Task: estimate the rev-vdW-DF2+SOC result for Cu2CrBr6 (R3, #146).
Answer: calculated VBM–CBM gap 0.00 eV